Formula  Symmetry  Case  Method  Remark  Result
an N vacancy with added F near the interface of Si3N4 on Si(001)  -  0.3 Å into the amorphous Si3N4 from interface 1  HSE06 hybrid DFT  one site in one model; the defect moves or rebonds away from this site; this method missed its lab check  Fermi contact coupling of 29Si at the atom carrying the most spin, charge state +1 -239.7 MHz
monoclinic hafnium(IV) oxide  -  defect pair of tungsten incorporated on the hafnium sublattice and zirconium incorporated on the hafnium sublattice, charge +1, spin 1/2, about C1 symmetry, nucleus: Hf with 7 O at 2.04 to 2.28 Å, 3.41 Å from the atom with the most spin  HSE06 hybrid DFT  -  net unpaired spin inside the atomic Voronoi polyhedron 0.006 electrons; integrated d spin density inside the atomic PAW sphere 0.005 electrons
β-Si3N4(0001) with 6.0 NH2/nm² and 6.0 NH/nm²  -  band of the rock of CH2 bonded to two C (mixed with the bend of CH bonded to two C and Ru; the lower in wavenumber of 2 such; one mode per cell) at the reacting site after the step Ru(chd)(CO)3 → Ru(chd)(CO)2* + CO (chd = 1,3-cyclohexadiene), cell area 1.5 nm²  r²SCAN+rVV10  such values missed their lab check in r2SCAN+rVV10; the product may have lower forms  harmonic frequency 813 cm-1
interstitial H near the interface of Si3N4 on the polar faces of GaN  -  4.9 Å into the GaN from interface 2, the N face, (000-1), of GaN against Si3N4, bonded to 1 N at charge +1, bonded to 3 Ga at charge -1  HSE06 hybrid DFT  one site in one model; a metastable level; this method missed its lab check  vertical trap level above E_V of GaN, charge state 0 → -1 3.09 eV; lattice relaxation energy following the vertical 0 → -1 transition 1.08 eV; vertical trap level above E_V of GaN, charge state -1 → 0 1.12 eV; lattice relaxation energy following the vertical -1 → 0 transition 0.88 eV; mass-weighted atomic displacement on charge capture or emission, ΔQ (0/-1) 2.2 amu^½ Å
metathesis reaction HfH(CH3O)3 + BH3 → HfH2(CH3O)2 + BH2OCH3 in the gas phase  -  -  ωB97X-D3(BJ)  -  R_Hf–O (reacting bond in reactant 1) 1.92 angstrom; Hf–O Mayer bond order in the first reactant (reacting bond) 1.02; q_Hirshfeld(Hf) in the first reactant 0.79 e; r(B-H) for the reacting bond of reactant 2 1.20 angstrom; MBO of the reacting B–H bond in reactant 2 0.98; Hirshfeld partial charge on the B atom of the second reactant 0.18 e
wurtzite Zn0.67Mg0.33O with In on 4.17% of the cation sites and compensating vacancies on 2.08% of the cation sites  -  stress-free, one quasi-random Zn29Mg16In2O48 cell  r²SCAN+rVV10  this method missed its lab check  ordinary component of the high-frequency dielectric tensor, E ⊥ c 3.68; high-frequency dielectric constant parallel to the c axis 3.75
atomic N adsorbate on the Si-terminated NiSi2 (111) facet  -  least tightly bound of 3 adsorbed N per cell (5.9 per nm²), on its energetically most favorable site, with the others kept on the surface  rev-vdW-DF2  the layer reconstructs the surface, and other reconstructions may be lower  maximum displacement of a substrate atom due to all N atoms in the supercell 1.24 angstrom; energy cost of the host-lattice distortion caused by all N atoms in the cell together 2.49 eV
amorphous In-Zn oxide (In:Zn = 2:1)  -  O atom (bonded to 4 In; 3.91 Å from the defect) at an O vacancy holding two H (charge +2; as one H on metal and a hydroxyl; the missing O was bonded to 2 In and 2 Zn; nearest metals Zn at 2.2 Å, In at 2.2 Å, Zn at 2.3 Å, In at 2.6 Å and In at 2.9 Å)  r2SCAN meta-GGA  not checked against measurements; a learned potential made the glass; includes a lasting rearrangement of the glass; without the cell's charged background, about 0.2 eV higher per unit of positive charge; with the core hole its sign may differ  initial-state contribution to the O 1s binding energy shift from the average over O atoms in the defect-free film 0.58 eV; initial-state O 1s core-level shift (CLS) from the same atom's binding energy in the pristine structure 0.05 eV
amorphous In-Zn oxide (In:Zn = 1:2)  -  Zn atom (bonded to 4 O at 1.94 to 2.06 Å), defect-free, quenched sample 6  LAK on r²SCAN geometries  such values missed their lab check; a learned potential made the glass  ⁶⁷Zn NQCC (C_Q) -24.6 MHz
4H-carborundum  P63mc, no. 186  defect pair of boron incorporated on the carbon sublattice and vanadium incorporated on the silicon sublattice, 4H polytype, charge -1, spin 1/2, on the quasi-cubic site of C and the quasi-cubic site of Si, about Cs symmetry, nucleus: C with 3 Si at 1.85 to 1.87 Å and 1 V at 1.97 Å, 1.97 Å from the atom with the most spin  r²SCAN on HSE06 geometries  a mean over unlike nuclei or directions; sensitive to the k-mesh; in a test radical the isotropic part was over 25% off the all-electron value  isotropic HFCC for ¹³C -17.3 MHz; dipolar ¹³C hyperfine coupling constant T (A∥ = a_iso + 2T) -1.06 MHz
amorphous In-Ga-Zn oxide (In:Ga:Zn = 3:2:1)  -  Ga atom (bonded to 4 O; 3.51 Å from the defect) at an O vacancy holding one H (charge +1; as H on metal; the missing O was bonded to 1 In, 2 Ga and 1 Zn; nearest metals Ga at 1.9 Å, In at 2.4 Å, Zn at 2.5 Å, Ga at 2.6 Å and Ga at 3.5 Å)  HSE06 on r²SCAN geometries  such values missed their lab check; a learned potential made the glass  C_Q(⁷¹Ga) 4.3 MHz
gaseous Rh(NMe2)2  -  name: bis(dimethylamido)rhodium  G0W0@ωB97X-D3(BJ)//ωB97X-D3(BJ)  not checked against measurements  electron binding energy of occupied level 19, numbered downward from the highest with degenerate levels taken together 19.8 eV; electron binding energy of occupied level 20, numbered downward from the highest with degenerate levels taken together 22.6 eV; electron binding energy of occupied level 21, numbered downward from the highest with degenerate levels taken together 27.1 eV